First-principles data

cubic Cu₃AsS₄ (P4̄3m, #215), under biaxial strain of -0.8% in the (001) plane
functional: BEEF-vdW
density of states within about 0.2 eV of the Fermi level: 0.402 states/eV per atom
energy relative to the unstrained cell: 0.613 meV/atom
mean in-plane stress, positive in tension: -0.603 GPa

monoclinic Zr₄PdSi₄ (C2/m, #12)
functional: HSE06
density of states within about 0.2 eV of the Fermi level: 0.425 states/eV per atom

tetragonal ordered Al₀.₅In₂.₅Zr₂ (P4/mmm, #123)
functional: PBEsol
density of states within about 0.2 eV of the Fermi level: 0.589 states/eV per atom

BiSbP2Te6 (Cm), -1.5% biaxial strain in the (100) plane
functional: vdW-DF3-opt1
density of states within about 0.2 eV of the Fermi level: 0.069 states/eV per atom
energy relative to the unstrained cell: 3.041 meV/atom
mean in-plane stress, positive in tension: -1.060 GPa

cubic Y₃SnC (Pm3̄m, #221)
functional: LDA
density of states within about 0.2 eV of the Fermi level: 0.441 states/eV per atom

monoclinic CrV₃P₄ (Pm, #6), using the CrMn₃P₄ cell parameters
functional: PBEsol
density of states within about 0.2 eV of the Fermi level: 0.545 states/eV per atom

Mo2VSe4Te2 (P3m1)
functional: r2SCAN+D3(BJ)
density of states within about 0.2 eV of the Fermi level: 0.105 states/eV per atom
spin polarisation near the Fermi level: -87.37 %
largest spin moment on one atom: 1.081 μB

cubic Au₂CuSn (Fm3̄m, #225), pressure: 6 GPa
functional: LDA
density of states within about 0.2 eV of the Fermi level: 0.266 states/eV per atom
mean Fermi velocity: 9.244 10⁵ m/s

cubic PuIn₂ (Fd3̄m, #227)
functional: HSE06
density of states within about 0.2 eV of the Fermi level: 0.915 states/eV per atom
spin polarisation near the Fermi level: 44.39 %
largest spin moment on one atom: 5.533 μB

cubic AgTi₇ (Fm3̄m, #225)
functional: vdW-DF2
remark: doubtful: the average over energy may be far from the value at the Fermi level itself, and can even change the other way
density of states within about 0.2 eV of the Fermi level: 1.906 states/eV per atom

Gd2MoO2 (I4/mmm)
functional: r2SCAN
density of states within about 0.2 eV of the Fermi level: 0.124 states/eV per atom
spin polarisation near the Fermi level: -47.32 %
largest spin moment on one atom: 6.783 μB

tetragonal V₂NbIr₃ (P4/mmm, #123)
functional: PBEsol
density of states within about 0.2 eV of the Fermi level: 1.007 states/eV per atom
shear modulus (Hill average): 128.6 GPa
Young's modulus (Hill average): 336.6 GPa
elastic constant C11: 512.1 GPa
elastic constant C12: 143.4 GPa
elastic constant C13: 221.6 GPa

CsCl-type TiPd, pressure: 7.5 GPa
functional: PBEsol
density of states within about 0.2 eV of the Fermi level: 1.481 states/eV per atom
mean Fermi velocity: 3.742 10⁵ m/s

VTaSiC3 (P3m1), -0.5% uniaxial strain along [1-100]
functional: PBEsol
density of states within about 0.2 eV of the Fermi level: 0.463 states/eV per atom
energy relative to the unstrained cell: 0.290 meV/atom
uniaxial stress, positive in tension: -1.435 GPa

cubic Sr₂Au₆Ge (Fm3̄m, #225)
functional: r2SCAN
density of states within about 0.2 eV of the Fermi level: 0.309 states/eV per atom

tetragonal W₂N (P4₂/mnm, #136), using the Ti₂N cell parameters
functional: AM05
density of states within about 0.2 eV of the Fermi level: 0.575 states/eV per atom

hexagonal FeSi (P6/mmm, #191)
functional: PBEsol
density of states within about 0.2 eV of the Fermi level: 0.714 states/eV per atom
spin polarisation near the Fermi level: -62.59 %
largest spin moment on one atom: 1.142 μB
magnetocrystalline anisotropy (positive for an easy axis): 0.061 meV/atom
magnetocrystalline anisotropy per volume (positive for an easy axis): 0.780 MJ/m³
orbital moment of the most magnetic element: 0.039 μB

Ba2Ag2Zn4GaPb (C2), -2.4% uniaxial strain along [010]
functional: WC
density of states within about 0.2 eV of the Fermi level: 0.446 states/eV per atom

monoclinic LaZnGa (C2/m, #12)
functional: r2SCAN
density of states within about 0.2 eV of the Fermi level: 0.394 states/eV per atom
energy relative to the Imm2 structure: -6.00 meV/atom

monoclinic Ni₃AgSb₂Bi (Cm, #8)
functional: r2SCAN
density of states within about 0.2 eV of the Fermi level: 0.412 states/eV per atom

Zr3Pd4In2 (P-3m1)
functional: LDA
density of states within about 0.2 eV of the Fermi level: 0.554 states/eV per atom

A15 Nb₃Ir, under biaxial strain of -2.4% in the (111) plane
functional: r2SCAN
density of states within about 0.2 eV of the Fermi level: 0.613 states/eV per atom
energy relative to the unstrained cell: 22.68 meV/atom
mean in-plane stress, positive in tension: -8.852 GPa

tetragonal Sc₂TiPd (P4/mmm, #123), using the Sc₂ZrPd cell parameters
functional: N12-SX
remark: doubtful
density of states within about 0.2 eV of the Fermi level: 0.790 states/eV per atom
mean Fermi velocity: 4.153 10⁵ m/s

V2Pt3 (I4/mmm)
functional: optB88-vdW
density of states within about 0.2 eV of the Fermi level: 0.730 states/eV per atom